- La₃CuSiS₇ [P6₃, hexagonal], (10-10)-oriented surface: DD-RSH-CAM, as a correction to r2SCAN+rVV10 ionisation energy by DD-RSH-CAM 6.32 eV, electron affinity by DD-RSH-CAM 3.30 eV